r2SCAN on HSE06 geometries gives Ti on Al's site next to interstitial H in wurtzite AlN (P63mc) (charge +1, spin 1/2, about Cs symmetry) (remark: this charge is never the stable one) a net spin magnetization summed over all Al sites of 0.05 electrons, a net spin magnetization summed over all H sites of 0.01 electrons, a net spin magnetization summed over all N sites of 0.08 electrons and a net spin magnetization summed over all Ti sites of 0.87 electrons. HSE06-D3(BJ)//r2SCAN+rVV10 with a ωB97M-V cluster correction predicts that the etch step (*O)3SiF + HF(g) → (*O)2SiF2 + *OH (HF breaking the Si-O back bond; biaxially strained by -4%) on low-cristobalite SiO$_{2}$(101) carrying 4.9 single silanol (≡Si–OH) sites per nm² (1.50 nm² supercell) (remark: r2SCAN+rVV10 missed its lab check on barriers) has an activation energy from the adsorbed state of 1.73 eV, a ΔE$_{TS}$ vs. isolated reactants of 1.09 eV and a back-reaction barrier of 0.84 eV. RPBE//r2SCAN+rVV10 predicts that the reaction Ta-N-H* + Si2Cl6 → Ta-N-Si(SiCl3)Cl2* + HCl (next cycle's ligand exchange; following N-H* + TaCl5 → N-TaCl4* + HCl and then N-TaCl4* + NH3 → N-TaCl3(NH2)* + HCl and then N-TaCl3(NH2)* + NH3 → N-TaCl2(NH2)2* + HCl and then N-TaCl2(NH2)2* + NH3 → N-TaCl(NH2)3* + HCl and then N-TaCl(NH2)3* + NH3 → N-Ta(NH2)4* + HCl; the grafted Ta is bonded to one NH of the surface; SiCl3 = trichlorosilyl) on β-Si$_{3}$N$_{4}$(0001) (NH$_{2}$: 6.0/nm², NH: 6.0/nm²) (1.50 nm² surface cell) (remark: not checked against measurements; other bonds change too) has a final-state energy with the by-product desorbed, referenced to the isolated reactants of 0.33 eV, a relative energy of the adsorbed product state before desorption (separated reactants = 0) of -0.03 eV and an energy cost of releasing the product molecule from the surface into the gas phase of 0.36 eV. HSE06 ΔSCF on r2SCAN+rVV10 geometries gives a C atom (in C2H6Al; bonded to 3 H and Al; one of 2 alike) of the adsorbed product of the step O-H* + AlMe3 → O-AlMe2* + CH4 on OH/H$_{2}$O-terminated GaN(0001) (3:1, one adsorbate on each top Ga atom) (adsorbed at a surface density of 0.95 × 10¹⁴ per cm²) (remark: not checked against measurements; the slab has an unscreened polarization field; the surface is metastable, as it has a lower form; the product may have lower forms) a ΔBE(C 1s) vs. C bonded to 3 H and Al in AlMe3(g) of -1.53 eV.